Simulation summary

DFT-r2SCAN predicts that C₈H₄Cr₂Te₈P₂ (Cmce) (remark: doubtful: it includes the strain energy of another functional's geometry) has an energy of formation of 0.5 eV/atom.
r2SCAN+rVV10 gives Hf₃SSe₃Te₂ (Cm) (remark: doubtful: it includes the strain energy of another functional's geometry) an energy of formation of -1.4 eV/atom.
DFT-HSE06 predicts that K2Rb2TeSe (Imma) (remark: doubtful: it includes the strain energy of another functional's geometry) has an energy of formation of -1.1 eV/atom.
DFT-HSE06 gives Ni₈AuInSn₂ (P3m1) an energy of formation of 0.0 eV/atom.
DFT (LDA) gives SbB₂N₃ (P6₃/m) (remark: doubtful: it includes the strain energy of another functional's geometry) an energy of formation of -0.4 eV/atom.
SCAN+rVV10 gives Sb4Te3 (R-3m) (remark: doubtful: it includes the strain energy of another functional's geometry) an energy of formation of -0.1 eV/atom.
PET-OMAD-S (machine-learned potential) gives SrLaRu₂Pb₂ (P4mm) an energy of formation of -0.2 eV/atom.
vdW-DF-C09 gives ZrPdAuIn (F-43m) (remark: doubtful: it includes the strain energy of another functional's geometry) an energy of formation of -0.6 eV/atom.
SOGGA11 gives HfSc₃Ru₆Ni₂ (R3m) an energy of formation of -0.4 eV/atom.
mBEEF predicts that Sc₃AlO (Pm3̄m) has an energy of formation of -1.5 eV/atom.
DFT-PBEsol predicts that Cs₂NaSbO₄ (I4̄) has an energy of formation of -1.6 eV/atom.
WC predicts that Rb₂GeCl₄ (C2/m) has an energy of formation of -1.6 eV/atom.
DFT-PBEsol predicts that AgGaCl₃Br (P1) has an energy of formation of -0.9 eV/atom.
WC predicts that Pb2SnZnSe4 (Pm) (remark: doubtful: it includes the strain energy of another functional's geometry) has an energy of formation of -0.4 eV/atom.
MACE-MPA-0 (machine-learned potential) predicts that In₅Ga₂N₇ (R3m) has an energy of formation of -0.1 eV/atom.
DFT-r2SCAN predicts that Mg₂SSe (C2/c) has an energy of formation of -1.6 eV/atom.
rev-vdW-DF2 gives PtNi₃Cu₃Al (R3m) (remark: doubtful: it includes the strain energy of another functional's geometry) an energy of formation of -0.2 eV/atom.
mBEEF predicts that Ni₃AgCu₄ (P2/m) (remark: doubtful: it includes the strain energy of another functional's geometry) has an energy of formation of 0.1 eV/atom.
DFT-PBEsol predicts that Cu₃BS₄ (I4̄2m) has an energy of formation of -0.4 eV/atom.
DFT-PBEsol gives Pb₄SnSe₃Te₂ (R3m) an energy of formation of -0.4 eV/atom.
DFT-r2SCAN gives chalcopyrite AgInS2 (I-42d) an energy of formation of -0.6 eV/atom.
DFT-HSE06 gives Pb₂CdBr₆ (P3̄1m) (remark: doubtful: it includes the strain energy of another functional's geometry) an energy of formation of -1.0 eV/atom.
DFT-r2SCAN gives MgHgZn2S4 (I-42m) an energy of formation of -0.9 eV/atom.
DFT-r2SCAN gives Li₃Nb₂S₁₁ (C2/c) (remark: doubtful: it includes the strain energy of another functional's geometry) an energy of formation of -0.9 eV/atom.
MS0 predicts that Nb₅Al₃C (P6₃/mcm) (remark: doubtful: it includes the strain energy of another functional's geometry) has an energy of formation of -0.4 eV/atom.
RPA@r2SCAN predicts that MgIrNiGa (F4̄3m) (remark: doubtful: it includes the strain energy of another functional's geometry) has an energy of formation of -0.4 eV/atom.
r2SCAN+SOC predicts that In₂HfC (P6₃/mmc) has an energy of formation of 0.7 eV/atom.
MACE-MPA-0 (machine-learned potential) gives Rh₂Pt₂Ni₃Al₇ (P4/mmm) an energy of formation of -0.9 eV/atom.
DFT (LDA) predicts that Mg2GeO4 (Cmc21) (remark: doubtful: it includes the strain energy of another functional's geometry) has an energy of formation of -2.6 eV/atom.
DFT-r2SCAN predicts that Fe₅Co₄Si₃ (Imm2) has an energy of formation of -0.4 eV/atom.
DFT-PBEsol gives Cu₄InGaAl₂S₈ (Amm2) an energy of formation of -0.7 eV/atom.
BEEF-vdW gives LaPdAs (I41md) an energy of formation of -1.2 eV/atom.